{"compound": "hexagonal Na6MgS4", "space_group": "P6_3mc", "system": "Mg on the Na site (Mg_Na), Wyckoff site 6c, atomic coordinates 0.15, 0.85, 0", "method": "HSE06", "(+1/0) thermodynamic transition level above the valence band edge [eV]": 3.49, "donor ionization energy (+1/0) [eV]": 0.07}
{"compound": "cubic GaAl3As4", "space_group": "P-43m", "system": "As on the Ga site (As_Ga)", "method": "DD-RSH-CAM", "(+2/+1) thermodynamic transition level above the valence band edge [eV]": 0.76, "(+2/+1) thermodynamic transition level below the conduction band edge [eV]": 1.35, "(+1/0) thermodynamic transition level above the valence band edge [eV]": 1.18, "donor ionization energy (+1/0) [eV]": 0.93}